DFT results

crystal  symmetry  measured  theory  mean hole mass [mₑ]
AgGa6Br6Cl5  P1  -  r2SCAN, without spin-orbit coupling, averaged at 300 K, over all directions  1.09
Ga2S3  Cmc2_1  -  r2SCAN+rVV10, without spin-orbit coupling, averaged at 300 K, over all directions  1.33
Li3Cu2Al5S10  Pna2_1  -  r2SCAN, averaged at 300 K, over all directions  3.37
Li3SbAs2O9  P-3  -  r2SCAN+rVV10, averaged at 300 K  7.29
Na2HgCl4  Fd-3m  -  r2SCAN+rVV10, averaged at 300 K  2.43
Cs2AuI5  I4mm  -  r2SCAN+rVV10, without spin-orbit coupling, averaged at 300 K, over all directions  0.44
CaMg2AsP  P2/c  -  r2SCAN, without spin-orbit coupling, averaged at 300 K, over all directions  0.48
GaAl3Ge4As4O24  Pmm2  -  r2SCAN+rVV10, averaged at 300 K  1.41
LiCuBeAl2S5  P2_1  -  r2SCAN, averaged at 300 K, over all directions  2.67
SiC  P2_1  SiC (4H, P63mc): hole mass = 1 m_e (300 K)  r2SCAN, averaged at 300 K, over all directions  0.79
Ga3AlO6  Pna2_1  -  r2SCAN+rVV10, averaged at 300 K  6.12
K2AgNbS4  Fddd  -  r2SCAN+rVV10, without spin-orbit coupling, averaged at 300 K, over all directions  1.55
KNaBi2Ti2O8  P2_1  -  r2SCAN+rVV10, without spin-orbit coupling, averaged at 300 K, over all directions  3.73
AlGeSbO6  P4_2nm  -  r2SCAN+rVV10, averaged at 300 K  1.38
Mg15ZnS16  P-42m  -  r2SCAN, averaged at 300 K, over all directions  1.86
PbSn3(SO4)4F8  P1  -  r2SCAN+rVV10, averaged at 300 K  8.36
TlSmS2  R-3m  -  r2SCAN+rVV10, without spin-orbit coupling, averaged at 300 K, over all directions  0.36
LiCuAlBS4  Pc  -  r2SCAN, averaged at 300 K, over all directions  2.50
GaAlAs2O8  P-1  -  r2SCAN+rVV10, averaged at 300 K  1.45
Li2SrGeS4  I-42m  -  r2SCAN, averaged at 300 K, over all directions  0.93
WMoAs4Te4  Pmma  -  r2SCAN, without spin-orbit coupling, averaged at 300 K, over all directions  1.50
Ga2AlGe3As3O18  P312  -  r2SCAN+rVV10, averaged at 300 K  2.13
wurtzite BeTe  P63mc  -  r2SCAN+rVV10, without spin-orbit coupling, averaged at 300 K, over all directions  0.59
MgSnF6  P-31c  -  r2SCAN+rVV10, averaged at 300 K  12.09
Cu3GaAl8O15  P1  -  r2SCAN, averaged at 300 K, over all directions  3.59
Ga(SO4)F  C2/c  -  r2SCAN+rVV10, averaged at 300 K  3.49
Na2HgF4  Fd-3m  -  r2SCAN+rVV10, averaged at 300 K  5.09
ScSbO4  Pnc2  -  r2SCAN+rVV10, averaged at 300 K  4.05
Cs2AgNbS4  Fddd  -  r2SCAN+rVV10, without spin-orbit coupling, averaged at 300 K, over all directions  2.14
BeSiN2  Pna2_1  -  r2SCAN, averaged at 300 K, over all directions  1.58
PrBr2Cl  P2_1/m  -  r2SCAN+rVV10, averaged at 300 K  2.30
GeSi2O6  C2  -  r2SCAN+rVV10, averaged at 300 K  6.09